The initial uptake of HfI4 after the inhibitor 3-hexyne (100 Pa; a layer with a one-molecule gap in each cell wherever it stays) on bare Cu(111) versus amorphous SiO2 with 4.1 OH per nm² (precursor at 10 Pa) was studied in transition-state theory on optB88-vdW//r²SCAN+rVV10 (no better than guessing on published processes) (remark: r2SCAN+rVV10 missed its lab check on sticking probabilities; first steps on ideal surfaces, not a film's selectivity; one patch of a glass that a learned potential made; the reference surface relaxed to a lower form; the slab has a lower form; this approach missed its lab check on selectivity; uptake on Cu(111) may be too high), where its log10 of the uptake rate on Cu(111) over that on SiO2 (150 °C) equals 0.0, its log10 of the uptake rate on Cu(111) over that on SiO2 (250 °C) equals 0.0 and its log10 of the uptake rate on Cu(111) over that on SiO2 (350 °C) equals -0.8.